derived from AMSET without the carriers' screening of phonons (r2SCAN's bands fitted to HSE06's, with spin-orbit coupling), and from the phonons' Boltzmann equation (r2SCAN+rVV10) predicts that cadmium zinc selenide (Cd$_{2}$ZnSe$_{3}$) (Cmc2$_{1}$) (temperature: 900, bands: hse06, carriers: electrons, doping: 19) has a dimensionless figure of merit at 900 K, optimised over electron concentration, with the phonon thermal conductivity scaled from 300 K of 0.308. DFT (r2SCAN) gives hafnium zirconium gold carbide (Hf$_{2}$Zr$_{2}$AuC$_{3}$) (P6$_{3}$/mmc) an E$_{f}$ of -0.9 eV atom⁻¹.